gaseous SnF(hmds) (name: (bis(trimethylsilyl)amido)fluorotin) was studied in binary-encounter-Bethe (BEB) theory on G0W0 levels//ωB97X-D3(BJ) (remark: not checked against measurements), where its electron-impact total ionization cross section (TICS) at 70 eV equals 33.1 Å², its electron-impact total ionization cross section (TICS) at 100 eV equals 31.9 Å², its electron-impact total ionization cross section (TICS) at 200 eV equals 24.9 Å², its electron-impact total ionization cross section (TICS) at 500 eV equals 14.4 Å² and its electron-impact total ionization cross section (TICS) at 1000 eV equals 8.70 Å².
Si_W with an adjacent S vacancy in freestanding single-layer 2H-WS₂ was studied in HSE06 hybrid DFT (remark: such sites, shapes and spins missed their lab check), where its net spin polarization N_↑ − N_↓ in the +1 charge state equals 1 μB, its nearest-neighbor Si–S distance in charge state +1 equals 2.20 Å, its Bader partial charge on the Si atom, cell charge +1 equals 2.21 e, its net spin polarization N_↑ − N_↓ in the 0 charge state equals 0.0 μB, its nearest-neighbor Si–S distance in charge state 0 equals 2.22 Å and its Bader partial charge on the Si atom, cell charge 0 equals 2.26 e.
amorphous solid Cr₃Si (melt-quenched, ferromagnetic initial moments, static lattice, two-current model) was studied in r2SCAN + Kubo-Greenwood on PBEsol geometries (remark: the same calculation in PBEsol missed its lab check on glasses; spin mixing could raise it; from only one cell; some moments ended antiparallel, which may not be the lowest order; this functional tends to overestimate metals' moments; a learned potential made the glass), where its electrical resistivity in the T → 0 limit equals 176 μΩ cm.
Within r2SCAN-D4/SMD//B3LYP-D4, water-induced Si–C bond rupture in a low-κ organosilicate modeled as a SiF₃-CH₃ cluster in aqueous solution (6 additional explicit water molecules, pure water, associative mechanism) (remark: this method missed its lab check) is found to have a Gibbs free energy of activation ΔG‡ at 25 °C for the greatest climb from the reactants or any previously reached minimum of 124.4 kJ mol⁻¹ and a decadic logarithm of the Eyring–Polanyi rate per bond in s⁻¹ at 25 °C in neat water of -9.0.
Sr-Hf co-doped h-BN-like AlN (12.5% Sr, 12.5% Hf of cation sites), constrained to be planar (fully relaxed, single Al₃₆Sr₆Hf₆N₄₈ SQS) was studied in DFT (PBEsol) (remark: not checked against measurements), where its ΔE relative to wurtzite equals 162.5 meV per formula unit.
Within DD-PBE0 on HSE06 geometries, a N-for-O substitution in bixbyite indium(III) oxide (charge +2, spin 1/2, about C1 symmetry, nucleus: In with 5 O at 2.14 to 2.19 Å and 1 N at 2.29 Å, 2.29 Å from the atom with the most spin) (remark: the isotropic part lacks core polarization) is found to have a Fermi contact hyperfine parameter a of ¹¹⁵In of -102 MHz and a ¹¹⁵In dipolar hyperfine coupling T (A∥ = A_iso + 2T) of 2.53 MHz.
An In atom (bonded to 6 O; 3.17 Å from the defect) at interstitial H (charge +1; as a hydroxyl; nearest metals Zn at 2.5 Å, Zn at 2.5 Å, In at 2.7 Å, In at 3.0 Å and In at 3.0 Å) in amorphous In-Zn oxide (In:Zn = 1:1) was studied in r2SCAN meta-GGA (remark: such values missed their lab check, which had only other elements; a learned potential made the glass), where its indium-115 quadrupolar coupling C_Q equals -224 MHz and its η_Q equals 0.38.
the reaction SiH₂I₂* → SiHI₂* + H* on Ni-terminated δ-Ni₂Si(100) (axes b < a < c) precovered with 5.7 Cl per nm² (A = 1.05 nm²) was studied in harmonic transition-state theory on RPBE//rev-vdW-DF2 (remark: an adsorbed state may be short-lived; it may split as it lands), where its log10 k_f(200 °C) in s⁻¹ equals 10.6, its log10 k_f(300 °C) in s⁻¹ equals 11.0 and its log10 k_f(400 °C) in s⁻¹ equals 11.2.
Within HSE06 hybrid DFT, a F-for-O substitution complexed with H in an interstitial position in magnesium oxide (charge +1, spin 1/2, about C3v symmetry, nucleus: H with 4 Mg at 1.89 to 2.00 Å, 3 O at 1.92 to 1.93 Å and 1 F at 1.98 Å, part of the defect and with the most spin) (remark: this charge is never the stable one) is found to have a ¹H HFC A_xx (principal value of smallest magnitude) of 1140 MHz, a ¹H principal hyperfine coupling constant (intermediate in magnitude) of 1140 MHz and a largest-magnitude principal value of the ¹H hyperfine tensor of 1142 MHz.
A Nb-for-Hf substitution complexed with an O self-interstitial in monoclinic hafnia (P2₁/c) (charge 0, spin 1/2, about C1 symmetry, nucleus: Hf with 8 O at 2.04 to 2.36 Å, 2.18 Å from the atom with the most spin) was studied in PBEsol on HSE06 geometries (remark: this charge is never the stable one), where its Voronoi spin population of the atom equals -0.009 electrons.
Within binary-encounter-Bethe (BEB) theory on G0W0 levels//ωB97X-D3(BJ), gaseous GeMe3(OMe) (name: methoxytrimethylgermane) (remark: not checked against measurements) is found to have an electron kinetic energy at the ionisation cross-section peak (E_peak) of 73 eV.
Within RPBE, an isolated Al adatom on Cu(110) under 3% biaxial tensile strain (remark: the same calculation in r2SCAN+rVV10 missed its lab check on metal adatoms; the adatom is metastable, as it's lower once it enters or rearranges the surface) is found to have an atomic adsorption energy with respect to the isolated atom (negative means binding) of -3.348 eV.
a single Ru adatom at a B step (with a triangular microfacet) of Mg(0001) was studied in r2SCAN+rVV10 (remark: the adatom is metastable, as it's lower once it enters or rearranges the surface; functionals disagree on its spin), where its d(Mg)_min at the bottom of the step equals 2.51 Å and its Hirshfeld local magnetic moment magnitude at the bottom of the step equals 1.03 μB.
An In-for-Zn substitution complexed with a N-for-Se substitution in zinc selenide (charge 0, C3v symmetry, local vibrational mode: the 2nd highest of 2, 2-fold degenerate) was studied in r2SCAN meta-GGA, where its vibrational frequency in the harmonic approximation equals 513 cm⁻¹, its ω_harm (64-site cell, 1 k-point) equals 516 cm⁻¹ and its harmonic frequency ω with nitrogen-15 substituted for the defect's nitrogen-14 atom equals 497 cm⁻¹.
*CHNH₂ → *CNH₂ + *H on the Co/Si-terminated CoSi₂(110) facet was studied in RPBE//rev-vdW-DF2, where its forward barrier E_a,fwd, referenced to the adsorbed reactant equals 0.92 eV.
regular Si–O bond near the interface between amorphous SiO₂ and amorphous Y₂O₃ on top of it (0.7 Å into the amorphous SiO2 from interface 1, total charge 0, reaction: Si-O + H2 → Si-H + H-O) was studied in HISS (remark: one path at one site in one model; may include a change elsewhere in the stack; not checked against measurements), where its barrier for the forward reaction equals 1.47 eV, its reverse energy barrier equals 1.62 eV and its reaction energy, ΔE equals -0.15 eV.